{"compound": "Ca3Pt6B2Si", "space_group": "C2/m, monoclinic", "system": "neutral vacancy on the calcium sublattice (V_Ca) (16-fold site), relative to the pure elements, supercell of 36 atoms", "method": "PBEsol", "defect formation energy [eV]": 2.30}